Simulation summary

With r2SCAN meta-GGA, we obtain for the Ba-Ir-Al compound BaIr2Al9 [P6/mmm] a bulk modulus of 93 GPa. With r²SCAN+rVV10, we obtain for the lithium thallium bromide LiTlBr4 [P2_1/c] a bulk modulus of 14 GPa.